Calculations on HfTiVN3 (space group I4mm) with MACE-MPA-0 (machine-learned potential) yield an E_form of -1.6 eV per atom. With PET-MAD-S 1.6 (machine-learned potential), we obtain for trigonal InAu2Sb3 (space group P3m1) (at 1.5 GPa) a volume per atom of 30 Å3/atom. Calculations on orthorhombic HfTaSnO6 (space group Imm2) with SevenNet-0 (machine-learned potential) yield a volume per atom of 11 Å3/atom. Calculations on Pb2AlTaO6 (space group P4/mmm) with DFT (PBEsol) (remark: doubtful: it includes the strain energy of another functional's geometry) yield an E_form of -2.2 eV per atom. Calculations on cubic ScAl2 (space group Fd-3m) (lattice fixed to that of YAl2) with DFT-LDA yield an average DOS within approximately ±0.2 eV of the Fermi level of 0.639 states/eV per atom. Calculations on Fe3Ni6GeSi2 (space group P-3m1) with MACE-MPA-0 (machine-learned potential) yield an E_form of -0.2 eV per atom. With DFT (PBE), we obtain for spinel CdGa2O4 a softest optical mode frequency at q = 0 (negative if unstable) of 127.4 1/cm. Calculations on monoclinic CsV2F7 (space group C2/c) with PBE+U yield an E_form of -3.2 eV per atom. With DFT-LDA, we obtain for monoclinic TaVO5 (space group Pm) (lattice fixed to that of TaNbO5) an average nearest-neighbour interatomic distance of 1.858 Å and an average distance from the V site to its 6 nearest neighbors of 1.964 Å. With DFT (r2SCAN), we obtain for tetragonal RbAgCuBr4 (space group P4/nmm) an average DOS within approximately ±0.4 eV of the Fermi level of 0.193 states/eV per atom and an energy per atom referenced to the I-4m2 atomic arrangement of 30.45 meV per atom. With DFT-LDA, we obtain for rhombohedral SrZrN2 (space group R-3m) (-1.6% (0001) biaxial strain) a softest optical mode frequency at q = 0 (negative if unstable) of 121.7 1/cm. Calculations on InAu7O4 (space group C2/m) (+3% biaxial strain in the (100) plane, other dimensions held) with TPSS yield a conduction-band effective mass of 0.83 m₀.